Calculated properties

Formula; Symmetry; Functional; Theoretical LAK band gap [eV]
BaInPbH; P3m1; LAK; 0.21